First-principles data

Task: estimate the BEEF-vdW result for Ru substituting for Co in Fe2CoGa in P4/mmm (1 in 8).
Answer: mean density of states in a window of roughly ±0.4 eV centred on E_F 0.769 states/eV per atom, electron spin polarization in an energy window around E_F -56.94 %, net spin magnetic moment per cell 48.87 Bohr magnetons and largest atomic spin magnetic moment 2.491 Bohr magnetons

Task: estimate the DFT-r2SCAN result for intermetallic Ru4BeSn7 in Cm (middle dopant–dopant configuration).
Answer: mean density of states in a window of roughly ±0.4 eV centred on E_F 0.547 states/eV per atom

Q: What does DFT (LDA) give for a neutral H interstitial in SnGe in Cm (36-atom cell)?
A: The mean density of states in a window of roughly ±0.4 eV centred on E_F is 0.146 states/eV per atom.

Q: What does optB88-vdW give for MoLa4SeS2Te8 in Cm (remark: doubtful)?
A: The mean density of states in a window of roughly ±0.4 eV centred on E_F is 0.465 states/eV per atom.

Q: What does r²SCAN+SOC give for the neutral H interstitial in yttrium palladium germanide (Y4Pd3Ge) in Pmm2 (periodic cell with 32 atoms)?
A: The mean density of states in a window of roughly ±0.4 eV centred on E_F is 0.605 states/eV per atom.

Task: estimate the DFT-HSE06 result for a neutral native F interstitial in AgTeF6 in Fm-3m (periodic cell with 32 atoms).
Answer: mean density of states in a window of roughly ±0.4 eV centred on E_F 0.318 states/eV per atom

Q: What does DFT-HSE06 give for substitutional Ti on the vanadium site (site 1 of 2) in intermetallic V3Mo5 in P4/mmm (on 1 of 12 sublattice sites)?
A: The mean density of states in a window of roughly ±0.4 eV centred on E_F is 0.511 states/eV per atom.

Task: estimate the MS1 result for WNi6Ga in P4/mmm.
Answer: mean density of states in a window of roughly ±0.4 eV centred on E_F 0.745 states/eV per atom

Task: estimate the EV93 result for Ag substituting for Fe in tetragonal Fe2B in I4/mcm (1 in 16).
Answer: mean density of states in a window of roughly ±0.4 eV centred on E_F 0.598 states/eV per atom, electron spin polarization in an energy window around E_F -33.68 %, net spin magnetic moment per cell 32.12 Bohr magnetons and largest atomic spin magnetic moment 2.344 Bohr magnetons

Q: What does DFT (LDA) give for substitutional Br on the S site (site 4 of 8) in tungsten molybdenum vanadium sulfide (WMo2VS8) in P3m1 (on 1 of 24 sublattice sites)?
A: The mean density of states in a window of roughly ±0.4 eV centred on E_F is 0.196 states/eV per atom, the net spin magnetic moment per cell is 0.001 Bohr magnetons and the largest atomic spin magnetic moment is 0.000 Bohr magnetons.

Task: estimate the DFT-r2SCAN result for intermetallic Pd3Ni in C2/m.
Answer: mean density of states in a window of roughly ±0.4 eV centred on E_F 1.196 states/eV per atom, electron spin polarization in an energy window around E_F -58.06 % and largest atomic spin magnetic moment 1.026 Bohr magnetons

Q: What does DFT-PBEsol give for substitutional Au on the Cu site (next to 6 Ag, 2 Cu and 4 Sn) in intermetallic Ag2CuSn in Pm (doped with 25% gold) (remark: doubtful)?
A: The mean density of states in a window of roughly ±0.4 eV centred on E_F is 0.253 states/eV per atom.

Task: estimate the optB88-vdW result for a neutral vacant S site in scandium palladium sulfide (ScPd5S) in P4/mmm (periodic cell with 28 atoms).
Answer: mean density of states in a window of roughly ±0.4 eV centred on E_F 0.391 states/eV per atom

Q: What does rev-vdW-DF2 give for substitutional Ir on the W site in monoclinic tungsten diphosphide (on 1 of 12 sublattice sites)?
A: The mean density of states in a window of roughly ±0.4 eV centred on E_F is 0.304 states/eV per atom.

Task: estimate the TM result for intermetallic ZrCu5 in P6/mmm.
Answer: mean density of states in a window of roughly ±0.4 eV centred on E_F 0.705 states/eV per atom

Task: estimate the DFT-HSE06 result for Ta2RuCoSi2 in R-3m.
Answer: mean density of states in a window of roughly ±0.4 eV centred on E_F 0.563 states/eV per atom

Q: What does OFR2 give for substitutional W on the Fe site in intermetallic FeIr3 in P4/mmm (on 1 of 8 sublattice sites)?
A: The mean density of states in a window of roughly ±0.4 eV centred on E_F is 0.944 states/eV per atom, the electron spin polarization in an energy window around E_F is 2.23 %, the net spin magnetic moment per cell is 3.063 Bohr magnetons and the largest atomic spin magnetic moment is 2.762 Bohr magnetons.

Task: estimate the DFT-HSE06 result for substitutional N on the C site (site 2 of 2) in Lu4B3C4 in P2/m (on 1 of 16 sublattice sites) (remark: doubtful: the cells may differ in a second way, such as a distortion that only some of them made, so their differences needn't come from the stated change).
Answer: mean density of states in a window of roughly ±0.4 eV centred on E_F 0.147 states/eV per atom

Q: What does DFT-HSE06 give for Tl substituting for In (3-fold site) in Ba2AgIn2 in C2/m (1 in 12)?
A: The mean density of states in a window of roughly ±0.4 eV centred on E_F is 0.469 states/eV per atom.

Task: estimate the OFR2 result for Hg substituting for Ga in Sc6Ga2N in Fm-3m (1 in 8).
Answer: mean density of states in a window of roughly ±0.4 eV centred on E_F 0.857 states/eV per atom

Q: What does r²SCAN+SOC give for a neutral vacant As site (site 2 of 2) in Al3N2As in P3m1 (periodic cell with 48 atoms)?
A: The mean density of states in a window of roughly ±0.4 eV centred on E_F is 0.093 states/eV per atom.

Task: estimate the DFT-PBEsol result for Na substituting for Ca in CaAuIn2 in Cmcm (1 in 8).
Answer: mean density of states in a window of roughly ±0.4 eV centred on E_F 0.333 states/eV per atom

Q: What does DFT (LDA) give for substitutional Cu on the Au site in intermetallic Mg3Au in P63cm (on 1 of 6 sublattice sites)?
A: The mean density of states in a window of roughly ±0.4 eV centred on E_F is 0.305 states/eV per atom.

Task: estimate the DFT-r2SCAN result for substitutional Ga on the Si site in ordered LaNiGe0.5Si0.5 in P4mm (on 1 of 4 sublattice sites).
Answer: mean density of states in a window of roughly ±0.4 eV centred on E_F 0.722 states/eV per atom